AgSbO3 [C2/m] by DD-r2SCANH with spin-orbit coupling → bandgap difference (lowest direct − fundamental, DD-r2SCANH) 0.00 eV
pyrargyrite Ag3SbS3 by DD-r2SCANH with spin-orbit coupling → bandgap difference (lowest direct − fundamental, DD-r2SCANH) 0.54 eV
NaWF7 [R3] by DD-r2SCANH with spin-orbit coupling → bandgap difference (lowest direct − fundamental, DD-r2SCANH) 0.05 eV
CsGaO2 [Fd-3m] by DD-r2SCANH with spin-orbit coupling → bandgap difference (lowest direct − fundamental, DD-r2SCANH) 0.00 eV